The (11-20) surface of HfMoN2 in P-6m2 (4.4 Å film) was studied in GGA-PBE, where its surface energy equals 2.22 J/m². An Ag_Cu center in fluorite-type Al2Cu (1 in 8) was studied in WC, where its density of states within about 0.4 eV of the Fermi level equals 0.273 states/eV per atom. A neutral Mo vacancy (site 1 of 2) in W2Mo3N5 in P-6m2 (40-atom cell, from the pure elements) was studied in LAK (remark: doubtful: it includes the strain energy of another functional's geometry), where its defect formation energy equals -1.43 eV. Na12Zn2SeS7 in P3m1 was studied in r²SCAN, where its density equals 2.488 g/cm³, its mean distance to the nearest neighbour equals 2.600 Å, its lattice constant a equals 8.902 Å, its lattice constant c equals 6.905 Å, its mean distance from Se to its nearest neighbour equals 2.492 Å and its mean distance from S to its nearest neighbour equals 2.357 Å. Within GGA-PBEsol, a V_Cu (q = 0) center in Mg6CuSb in Amm2 (32-atom cell) is found to have a density of states within about 0.4 eV of the Fermi level of 0.374 states/eV per atom. Within GGA-PBEsol, a V_O (q = 0) center (10-fold site) in ordered Hf0.75Zr0.25O2 in P-42m (24-atom cell) is found to have a mean outward shift of the defect site's first shell of neighbours of -0.042 Å and a largest shift of a host atom of 0.103 Å. Within GGA-PBEsol, a Sc_i (q = 0) center in ScInGa2O6 in P-3m1 (30-atom cell) (remark: doubtful) is found to have a net spin moment of the cell of 0.125 μB and a largest spin moment on one atom of 0.017 μB. Within GGA-PBE, the (110) surface of ZnO in F-43m (6.5 Å film) is found to have an ionization potential of 5.96 eV. In experiments on ZnO (P63mc), the ionisation energy is 7.3 eV (n-type, photoelectric emission).